DFT results

InGaSb2 (P3m1), (11-20) surface, 8.9 Å film / HSE03 / EA: 3.70 eV
Pd2GeSi (Pmn21), Sb substituting for Ge, under -3% of biaxial strain in the (010) plane (on the ordered crystal's own axes), 25% Sb / LAK / electronic DOS in a window of about ±0.4 eV centered on the Fermi energy: 0.265 states/eV per atom
ordered Hf₀.₂₅Zr₀.₇₅O₂ (Amm2), Lu_Zr (site 2 of 2), substitution level 1/6 / RPBE / net spin magnetization integrated over the cell: 0.957 μB / max. atomic spin moment m_s: 0.051 μB
RuTeSe (Pmn2₁) / PBEsol / formation energy from the elements: -0.38 eV per atom
Ta₂VC₃ (tantalum vanadium carbide) (C2/m), Ti_Ta, substitution level 1/10 / PBEsol / lattice constant a: 5.327 Å / lattice parameter b: 9.190 Å / c lattice constant: 3.072 Å / average distance from the impurity site to the 6 nearest atoms: 2.164 Å / lattice volume change on a per-atom basis: -0.701 %
Ta₂Si₃C₅ (I4̄m2) / MACE-MPA-0 (machine-learned potential) / elastic modulus C44: 23.99 GPa
ordered CdSe₀.₈Te₀.₂ (I4̄m2) / PBE (remark: without LO-TO splitting) / highest-frequency Γ mode without LO–TO splitting: 182 cm-1
Li₂Mg₃As₂S (P4/mmm), Ge_As, substitution level 1/8 / PBE / lattice constant a: 3.860 Å / c lattice constant: 9.809 Å / average distance from the impurity site to the 9 nearest atoms: 2.799 Å / lattice volume change on a per-atom basis: 0.483 %